{"compound": "orthorhombic In2Ca2O5", "space_group": "Pmm2", "method": "PBE", "remark": "doubtful: it includes the strain energy of another functional's geometry", "heat of formation [eV/atom]": -2.08}
{"compound": "trigonal ScBP2", "space_group": "P-3m1", "method": "rVV10", "heat of formation [eV/atom]": -0.40}
{"compound": "tetragonal ZrTi2Sr3O9", "space_group": "P4/mmm", "method": "MACE-MPA-0 (machine-learned potential)", "heat of formation [eV/atom]": -3.29}
{"compound": "monoclinic Zn3GeO4", "space_group": "Cm", "method": "rev-vdW-DF2", "heat of formation [eV/atom]": -1.23}